Calculated properties

B3LYP-D4/C-PCM with no outer waters gives aqueous [Si(C6H4O2)2(OH)2]²⁻ (octahedral, singlet, ligand bound by 4 phenolic O; ligand, in any protonation state: catecholate) a shortest bond length from Si to the ligand's phenolic O of 1.820 Å, a longest bond length from Si to the ligand's phenolic O of 1.854 Å, a min. bond length (Si-OH) of 1.746 angstrom and a max. silicon–hydroxide bond length r(Si–OH) of 1.753 angstrom.
r2SCAN+rVV10//rev-vdW-DF2 predicts that the reaction N2* → 2 N* on Si-terminated HfSi(210) (axes b < c < a) (remark: the same calculation in rev-vdW-DF2 missed its lab check) has an E_TS − E_IS, with the adsorbed reactant as initial state of 0.77 eV and a transition-state energy relative to the gas-phase reactant of 0.02 eV.
HISS gives hydrogen-occupied oxygen vacancy (one H) in a-In-Ga-Zn-O, metal atomic ratio In:Ga:Zn = 1:4:1 (averaged over sites) (remark: a learned potential made the glass; not checked against measurements) a smallest single-jump barrier for metal-bonded H to form a hydroxyl group, charge state +1 of 1.53 eV and a minimum one-step diffusion barrier for H hopping between metal neighbors in the +1 charge state of 2.12 eV.
r2SCAN+rVV10 on rev-vdW-DF2 geometries predicts that an ordered monolayer of the thiol C8H18S (R-SH → RS* + ½ H2, R = octyl) on bare Co(0001) (5.44 molecules per nm², 2 per cell) (remark: not checked against measurements) has a ΔE_rxn per molecule (vs uncoated surface + gas, negative if favourable) of -2.35 eV and a bare-substrate work function of 5.13 eV.
r2SCAN meta-GGA predicts that the P(In) defect in wurtzite indium nitride [P6₃mc, No. 186] (q = +2) has a P-N bond length (4 nearest N atoms) of 1.71 angstrom and a P–N bond-stretching force constant (4 nearest N neighbours) of 10.1 eV/Å².
ωB97M-V//ωB97X-D3(BJ) predicts that CCl₂I⁺ → CCl₂⁺ + I (gas phase) (remark: not checked against measurements) has a dissociation energy D_0 of 2.89 eV.
r2SCAN+rVV10 gives the reaction SnCl2(g) → SnCl2* (addition to dangling bonds; the Sn atom bridges the two sites) at the two atoms of one dimer (bare Si and bare Si) on otherwise hydrogen-covered, 2×1-reconstructed (001) surface of silicon (slab area 2.36 nm² per cell) a length of the new Sn-Si bond in the product (shorter of two) of 2.59 Å and a length of the new Sn-Si bond in the product (longer of two) of 2.59 Å.
ωB97M-V/SMD//B3LYP-D4 gives the aqueous cleavage of the In-O bond of In(OH)2(H2O)-OSn(OH)3 (a cluster model of an oxide of In, Ga, Zn or Sn, such as IGZO or ITO) by F⁻ (3 additional explicit water molecules, 1 M etchant, pathway in which the metal first binds the incoming group) (remark: this method missed its lab check; the metal has fewer neighbors than in many solids, so may react far more easily than its film; the metal may hold too few waters; ωB97M-V's barriers on metals are below measured ones; forms with a further bridge, which can be much lower, were left out) a maximum Gibbs energy rise from the reactants or any minimum to a later transition state at 25 °C of 34.6 kJ mol⁻¹ and a common logarithm of the transition-state theory (TST) rate per bond per second in 1 molar etchant at 25 °C of 6.7.
r2SCAN meta-GGA gives In on Al's site in CuAl2 [I4/mcm] a relaxation volume in a 192-site supercell of 8.2 Å^3, a shortest defect–Cu distance of 2.65 angstrom, a Δr(In), displacement of the defect atom from the site centre of 0.11 angstrom and a Bader charge of the In defect atom of -0.09 e.
r2SCAN + a wind-force scattering model gives the migration of a lattice Si atom into a neighboring V_Si site in rhodium silicide (RhSi) [Pnma, No. 62] (jump vector (-0.37, -0.5, 0.11) in fractional coordinates, jump length 2.66 Å) (remark: this method missed its lab check; may be far off, as the crystal has few carriers; its sign is often wrong in transition metals) a K (= Z*_w·ρ, j ∥ jump direction, negative along the electron flow) of -237 uOhm cm, a K (= Z_wind·ρ, j ∥ a, negative along the electron flow) of -457 uOhm cm and an effective wind charge number times resistivity, K, current along the b axis (negative if the atom is pushed with the electrons) of 160 uOhm cm.
HSE06 ΔSCF on r2SCAN+rVV10 geometries gives a Cl atom (bonded to Al, and to Hf of the surface) of intact adsorbed AlMe2Cl on surface-hydroxylated m-HfO₂(1̄11) (2.3 OH_t and 2.3 OH_br per nm²) (θ = 0.76 nm⁻²) (remark: its lab check passed, but had no case like this) a Cl 2p3/2 core-electron binding energy (CEBE) from the adsorbate-free substrate's vacuum level on a scale anchored to one measured line of 203.74 eV.
B2GP-PLYP-D3(BJ)//ωB97X-D3(BJ) predicts that the gas-phase dissociative electron attachment e⁻ + GeMe2(NH2) → GeMe2 + NH2⁻ (remark: not checked against measurements; a structure keeps a stray imaginary mode) has a thermodynamic threshold energy at 0 K of 1.90 eV.
RPBE//rev-vdW-DF2 gives the reaction CH2CHC(C)O* → CHCHC(C)O* + H* on Mo(321) (remark: not checked against measurements) a surface reaction energy ΔE, each adsorbate in its own cell of -0.23 eV.
r2SCAN meta-GGA predicts that Sc-doped layered hexagonal AlN (8.33% of cation sites, layers held flat) (film constrained in plane to the (0001) net of the wurtzite phase, equibiaxial strain -1%, alloy modeled by one Al₄₄Sc₄N₄₈ SQS) (remark: the same calculation in HSE06 missed its lab check) has a theoretical energy gap (counting any defect levels) of 3.06 eV.
r2SCAN meta-GGA gives polar orthorhombic (Pca21) Hf0.5Zr0.5O2 with Lu on 12.5% of the cation sites and Nb on 12.5% of the cation sites (stress-free, one quasi-random Hf12Zr12Lu4Nb4O64 cell, uniform polarization reversal with the polar and spacer layers swapping roles) (remark: the same calculation in r2SCAN+rVV10 missed its lab check; another path to the same state is lower; real films switch at far lower fields) an intrinsic switching field from the maximum slope of the energy path, forward of 9.7 MV/cm and an intrinsic E_c from the steepest slope of the path (backward) of 11.2 MV/cm.
RPBE//r2SCAN+rVV10 predicts that the reaction H2S(g) → SH* + H* (dissociative adsorption) at the two atoms of one dimer (bare As and bare As) on clean GaAs(001)-c(4×4)β (the dimer is the middle one of its block, 1.28 nm² cell) (remark: r2SCAN+rVV10 missed its lab check on barriers) has an activation barrier from the adsorbed state of 1.41 eV, an E_TS relative to separated reactants of 1.50 eV, a barrier for the reverse reaction of 0.27 eV and an energetic span of the reaction path (largest rise from any state to a later one) of 1.50 eV.